r2SCAN+rVV10 predicts that SiH2 (Pnma) has a magnetic moment of 0.0 μB/atom.
r2SCAN gives Sr2ZnGaS (R3m, #160) a magnetic moment of 0.0 μB/atom.
r2SCAN gives Li3Zn4TaSe8 (P-4, #81) a magnetic moment of 0.0 μB/atom.
r2SCAN gives In2UO6 (P-31m, #162) a magnetic moment of 0.0 μB/atom.
r2SCAN predicts that BaH2TeO2F4 (Pmn21, #31) has a magnetic moment of 0.0 μB/atom.
PBEsol predicts that KHoTi2O6 (Pmc21, #26) (remark: 4f moments left out) has a magnetic moment of 0.0 μB/atom.
PBEsol predicts that YbRu2Si2 (I4/mmm, #139) has a magnetic moment of 0.0 μB/atom.
r2SCAN predicts that Lu4Se3S (Pm-3m, #221) has a magnetic moment of 0.0 μB/atom.
r2SCAN+rVV10 gives vacancy-ordered double perovskite Rb2TiCl6 (Fm-3m, #225) a magnetic moment of 0.0 μB/atom.
r2SCAN+rVV10 gives K2MoO4 (C2/m, #12) a magnetic moment of 0.0 μB/atom.
r2SCAN+rVV10 predicts that EuYbSnCl6 (P-6) (remark: the magnetic order is undecided) has a magnetic moment of 0.8 μB/atom.
r2SCAN predicts that LiCu2TaTe4 (P-42m, #111) has a magnetic moment of 0.0 μB/atom.